First-principles data

At the ωB97X-D3(BJ) level, the gas-phase oxidative insertion of Ru(tmm)(CO)2 into PH3 to form RuH(PH2)(tmm)(CO)2 (tmm: trimethylenemethane) shows a Hirshfeld charge of Ru in the first reactant of 0.34 e, a r(P-H) for the reacting bond of reactant 2 of 1.42 angstrom, a Mayer bond order (MBO) of the reactive P–H bond in the second reactant of 0.98 and a phosphorus partial charge in reactant 2 (Hirshfeld scheme) of 0.02 e.